DFT results

additional N atom in a-W₂N, in one simulation cell, at the highest saddle point of the most favorable long-range diffusion path, 1.91, 1.92 and 2.00 Å from neighboring W atoms | DFT (r2SCAN) (remark: a learned potential made the glass) | imaginary vibrational frequency of N in the fixed host (lowest of three modes) 280 cm⁻¹ | partial-Hessian vibrational frequency (only the N atom displaced, middle of three modes) 533 cm⁻¹ | N vibrational frequency (frozen host, highest of three modes) 878 cm⁻¹